We ran r2SCAN on AsLuOZn (R-3m, no. 166) and found that its volume is 16.7 Å³ per atom. We ran r2SCAN on NiCuSn2 (P-3m1) and found that its volume is 17.7 Å³ per atom. We ran r2SCAN+D4 on YCuOS (Cmme) and found that its volume is 16.0 Å³ per atom. We ran r2SCAN+rVV10 on FeAlO2(OH)2 (Pm) and found that its volume is 7.6 Å³ per atom.